Calculated properties

| formula | space group | system | theory | result |
|---|---|---|---|---|
| V2Sn | #139 | - | HSE06 | DOS within ~0.2 eV of EF 0.474 states/eV per atom; Fermi velocity averaged over the Fermi surface 4.171 10⁵ m/s |
| Au4Si | #20 | (001) facet, 11.7 Å thick layer | r²SCAN+SOC | DOS within ~0.2 eV of EF 0.301 states/eV per atom |
| AgNiS2 | #194 | (11-20) facet, 5.0 Å thick layer | PBEsol | DOS within ~0.2 eV of EF 0.540 states/eV per atom |
| Ir4Rh5 | #139 | (110) facet, 11.4 Å thick layer | LDA | DOS within ~0.2 eV of EF 1.204 states/eV per atom |